compound & space group & case & method & remark & result \\
\hline
KAu(IO3)4 & C2 & Cl on O's site, site 4c at 0.12 0.82 0.4, in equilibrium with the phases into which the crystal would decompose & r2SCAN with HSE06 band edges & - & defect formation energy of the +1 charge state for E$_F$ at the valence band edge -0.17 eV; defect formation energy of the 0 charge state for E$_F$ at the valence band edge 2.45 eV; defect formation energy of the -1 charge state for E$_F$ at the valence band edge 5.36 eV \\
CoWB & Pnma, No. 62 & (100) face, outermost layer B, subsurface Co & r²SCAN & - & change in distance of the outermost B atoms from the slab midplane on relaxation -0.23 Å \\
Ti$_7$Cu$_4$S$_{16}$ & R3m, No. 160 & (0001) face, outermost layer Cu, subsurface 4 S, 3 Ti, 4 S, Cu and Ti and, on the other side, outermost layer Cu, subsurface Cu, 4 S, 3 Ti, 4 S and Ti & r²SCAN & - & avg. surface energy γ$_s$ 0.37 J m-2; average isotropic surface stress (positive = tensile) -1.0 N/m \\
Y$_2$O$_4$ & C2/m, No. 12 & O-site Cl, site 4i at 0.41 0 0.56 & r2SCAN with HSE06 band edges & - & 0–0 transition energy for electron capture starting from charge state 0 3.13 eV; reorganisation energy λ for electron capture by a centre of charge 0 1.50 eV; avg. phonon energy (e⁻ capture at q = 0) 49 meV; lower bound on the Huang–Rhys factor S for electron capture in charge state 0 30.6; classical electron capture barrier ΔE$_b$ (initial charge 0) 0.45 eV; E$_{em}$ (radiative e⁻ capture, initial charge 0) 1.63 eV \\
HfHSeI & R3m, No. 160 & - & r2SCAN+rVV10 & - & exfoliation energy 24.6 meV/Å^2; exfoliation energy E$_{exf}$ 71 meV per atom; exfoliation energy for a more favorable stacking order 25.2 meV/Å^2; ΔV$_{vac}$ across the monolayer 1.72 eV \\
Nb$_{21}$S$_8$ & I4/m, No. 87 & (110) face, outermost layer half a plane of Nb, subsurface Nb and S & r²SCAN & - & mean in-plane tensile surface stress 0.8 N/m \\
EuCdSn & P63mc & (10-10) surface, ending in half a plane of Eu over CdSn & r²SCAN & - & vacuum work function 2.43 eV \\
bixbyite In2O3 & Ia-3 & K on In's site, site 8a at 0 0 0 & DD-RSH-CAM & - & ε(0/1−) − E$_v$ 2.03 eV; E$_c$ − ε(0/1−) 1.66 eV; ε(1−/2−) − E$_v$ 2.31 eV; E$_c$ − ε(1−/2−) 1.39 eV \\
Lu3ScO6 & R-3 & Zr on Sc's site, site 3b at 0 0 0.5 & r2SCAN with HSE06 band edges & further charges may be stable & 300 K emission peak width (FWHM) for capture of a VBM hole by the 0 charge state 0.72 eV \\
MgSrP$_3$O$_2$N$_5$ & P2$_1$/c, No. 14 & (10$\bar{1}$) face, outermost layer P, subsurface 2 N, O, SrMgN, P$_2$O, 2 N, 2 N, P$_2$O, SrMgN, O, 2 N, P, P, 2 N, O, SrMgN and P$_2$O & r²SCAN & - & calculated band gap at the surface 2.49 eV \\
scottyite (Cu$_2$BaSi$_2$O$_7$) & - & (100) face, outermost layer O, subsurface half a plane of Ba$_2$Si$_4$, 2 O and 2 O & r²SCAN & - & surface energy 0.83 J m-2 \\
half-Heusler SnPdHf & F$\bar{4}$3m, No. 216 & (110) face, outermost layer SnPdHf, subsurface SnPdHf, from the bulk band edges & HSE06 & - & conduction band minimum below the vacuum level 3.94 eV \\
Heusler Co2FeGe & Fm-3m & dilute B solute on Ge's site & r²SCAN & with a chemical potential of -0.39 eV for the replaced atom & dissolution energy from the elemental solute 0.96 eV \\
NiCuSbS$_3$ & P2$_1$2$_1$2$_1$, No. 19 & Ni on the Sb site & r2SCAN with HSE06 band edges & further charges may be stable & number of singly occupied orbitals in the 0 charge state 1; number of singly occupied orbitals in the -1 charge state 2 \\
Ca$_7$LiGe$_3$H$_3$ & Pnma, No. 62 & H-site vacancy, site 4c at 0.25 0.25 0.04, in the growth that favours it most & r2SCAN with HSE06 band edges & - & defect formation energy of the +1 charge state for E$_F$ at the valence band edge -0.23 eV; defect formation energy of the 0 charge state for E$_F$ at the valence band edge 0.23 eV; defect formation energy of the -1 charge state for E$_F$ at the valence band edge 1.41 eV \\
InScAg$_2$O$_4$ & P$\bar{3}$m1, No. 164 & Sc-site Zr & r2SCAN with HSE06 band edges & - & ε(1+/0) − E$_v$ 2.13 eV; E$_c$ − ε(1+/0) 0.05 eV \\
HgMg$_2$S$_3$ & Fdd2, No. 43 & Hg-site La & HSE06 & - & ε(1+/0) − E$_v$ 2.70 eV; E$_c$ − ε(1+/0) 0.04 eV \\
rhombohedral AlLaO$_3$ & - & Ag$_{i}$ diffusion, 1+ charge state & RPA+ on r2SCAN's orbitals & this method missed its lab check & migration energy for three-dimensional diffusion 1.39 eV \\
Y$_4$N$_2$S$_3$ & Pnnm, No. 58 & N-site vacancy, in the growth that favours it most & r2SCAN with HSE06 band edges & further charges may be stable & defect formation energy of the +3 charge state for E$_F$ at the valence band edge -3.99 eV; defect formation energy of the +2 charge state for E$_F$ at the valence band edge -2.74 eV; defect formation energy of the +1 charge state for E$_F$ at the valence band edge -0.70 eV \\
β-Mo$_2$HfO$_8$ & - & O-site vacancy, site 8f at 0.13 0.46 0.66, in the growth that favours it most & r2SCAN with HSE06 band edges & further charges may be stable & defect formation energy of the +2 charge state for E$_F$ at the valence band edge -4.22 eV; defect formation energy of the +1 charge state for E$_F$ at the valence band edge -1.79 eV \\
BiPO4 & P21/m & Bi vacancy & r2SCAN with HSE06 band edges & - & free-to-bound emission linewidth at 300 K (electron capture in charge state -2) 0.77 eV \\
rutile TiO$_2$ & - & Ga–Mg defect pair (Ga$_{Ti}$–Mg$_{Ti}$) & r²SCAN & sensitive to the host's soft mode; Ga_Ti–Mg_Ti(0) may not be converged & ε(0/3−) − E$_v$ -0.38 eV \\
YLaS$_3$ & P2$_1$/m, No. 11 & (100) face, outermost layer S, subsurface Y (out of YS), S (out of YS) and LaS, from the bulk band edges & HSE06 & - & E$_{vac}$ − E$_{VBM}$ 5.81 eV \\
ZnCa & Cmcm, No. 63 & (001) face, outermost layer ZnCa, subsurface ZnCa & r²SCAN & - & mean in-plane tensile surface stress 0.3 N/m \\